Computed values

CrMnLaCaO6 (space group No. 7); r²SCAN+U; site moments (Mn): 2.51 μB; site moments (Cr): -2.36 μB
intermetallic Y3Cu4Zn2 (space group No. 12); r²SCAN; nearest neighbours (Cu–Cu): 2.46 Å; nearest neighbours (Cu–Zn): 2.46 Å; nearest neighbours (Y–Cu): 2.94 Å
zinc protactinium fluoride ZnPaF6 (space group No. 225); r²SCAN; sizes of spin moments (with spin-orbit coupling, Pa): 0.75 μB; net spin moment (with spin-orbit coupling): 0.95 μB per formula unit
V3(P2O7)2 (space group P-1); r²SCAN+U+rVV10; energy above hull: 94 meV/atom; density: 3.52 g/cm³